Computed values

We ran PET-OMat-S (machine-learned potential) on LiAg2TaSe4 (P-42m, tetragonal) (remark: without LO-TO splitting) and found that its highest phonon wavenumber at q = 0 (without LO–TO splitting) is 357 cm-1.
When MgCu5 (P-62m, hexagonal) is calculated with MACE-MPA-0 (machine-learned potential) (remark: without LO-TO splitting), the highest phonon wavenumber at q = 0 (without LO–TO splitting) is 284 cm-1.
We ran SevenNet-0+D3(BJ) (machine-learned potential) on C2F6Hg2O6S2 (P-1, triclinic) (external pressure of 3 GPa) (remark: without LO-TO splitting) and found that its highest phonon wavenumber at q = 0 (without LO–TO splitting) is 1167 cm-1.
When CuInSn (R-3m) is calculated with GGA-PBEsol (remark: without LO-TO splitting), the highest phonon wavenumber at q = 0 (without LO–TO splitting) is 181 cm-1.
We ran GGA-PBEsol on Ba2Fe2OSe2Cl2 (I4/mmm) (remark: without LO-TO splitting) and found that its highest phonon wavenumber at q = 0 (without LO–TO splitting) is 276 cm-1.
We ran HSE on TiNbBi (P4/nmm, tetragonal) (remark: without LO-TO splitting) and found that its highest phonon wavenumber at q = 0 (without LO–TO splitting) is 275 cm-1.
We ran PET-OMat-S+D3(BJ) (machine-learned potential) on C12H12N2Te2 (P-1, triclinic) (remark: without LO-TO splitting) and found that its highest phonon wavenumber at q = 0 (without LO–TO splitting) is 3132 cm-1.
We ran SevenNet-0 (machine-learned potential) on Zr4CdC2As (P-6m2, hexagonal) (remark: without LO-TO splitting) and found that its highest phonon wavenumber at q = 0 (without LO–TO splitting) is 453 cm-1.
We ran GGA-PBEsol on ordered InGaS2.5Se0.5 (C2, monoclinic) (remark: without LO-TO splitting) and found that its highest phonon wavenumber at q = 0 (without LO–TO splitting) is 342 cm-1.
When Y2Pt6B (Fm-3m, cubic) is calculated with GGA-PBEsol (remark: without LO-TO splitting), the highest phonon wavenumber at q = 0 (without LO–TO splitting) is 534 cm-1.
When V7Ni (I4/mmm, tetragonal) is calculated with MACE-MPA-0 (machine-learned potential) (remark: without LO-TO splitting), the highest phonon wavenumber at q = 0 (without LO–TO splitting) is 263 cm-1.
When Co2NiGa3 (P4/mmm, tetragonal) is calculated with MACE-MPA-0 (machine-learned potential) (remark: doubtful: it relaxed to a cell whose proportions differ from the given one's by over 8%; without LO-TO splitting), the highest phonon wavenumber at q = 0 (without LO–TO splitting) is 223 cm-1.
When Cr3CoAl4 (P4/mmm, tetragonal) is calculated with PET-OMat-S (machine-learned potential) (remark: without LO-TO splitting), the highest phonon wavenumber at q = 0 (without LO–TO splitting) is 360 cm-1.
We ran MACE-MPA-0 (machine-learned potential) on Cu3AgCd2Si2Se4Te4 (C2, monoclinic) (remark: without LO-TO splitting) and found that its highest phonon wavenumber at q = 0 (without LO–TO splitting) is 349 cm-1.
We ran HSE on Zn2CdSe3 (Cmc2_1, orthorhombic) (remark: without LO-TO splitting) and found that its highest phonon wavenumber at q = 0 (without LO–TO splitting) is 213 cm-1.
We ran r²SCAN on Y8Te3Se (Amm2) (remark: without LO-TO splitting) and found that its highest phonon wavenumber at q = 0 (without LO–TO splitting) is 202 cm-1.
We ran rVV10 on VWMoSe6 (P3m1, trigonal) (remark: without LO-TO splitting) and found that its highest phonon wavenumber at q = 0 (without LO–TO splitting) is 327 cm-1.
We ran SevenNet-0 (machine-learned potential) on Mg3PtAg2 (P4/mmm, tetragonal) (remark: without LO-TO splitting) and found that its highest phonon wavenumber at q = 0 (without LO–TO splitting) is 281 cm-1.
When ScInAl2N4 (P3m1) is calculated with PET-OMat-S (machine-learned potential) (remark: without LO-TO splitting), the highest phonon wavenumber at q = 0 (without LO–TO splitting) is 774 cm-1.
We ran GGA-PBEsol on Ti2Nb3Cu5 (P4/mmm, tetragonal) (remark: without LO-TO splitting) and found that its highest phonon wavenumber at q = 0 (without LO–TO splitting) is 247 cm-1.
We ran GGA-PBEsol on ZrHg2Sb (I-4m2) (remark: without LO-TO splitting) and found that its highest phonon wavenumber at q = 0 (without LO–TO splitting) is 141 cm-1.
When VAu (P4/mmm) is calculated with GGA-PBEsol (remark: not the ground state; doubtful; without LO-TO splitting), the highest phonon wavenumber at q = 0 (without LO–TO splitting) is 233 cm-1.
When Rh2CuAl (P2/m, monoclinic) is calculated with MACE-MPA-0 (machine-learned potential) (remark: without LO-TO splitting), the highest phonon wavenumber at q = 0 (without LO–TO splitting) is 290 cm-1.
We ran PET-OMat-S (machine-learned potential) on TaAg5 (C2/m) (remark: without LO-TO splitting) and found that its highest phonon wavenumber at q = 0 (without LO–TO splitting) is 164 cm-1.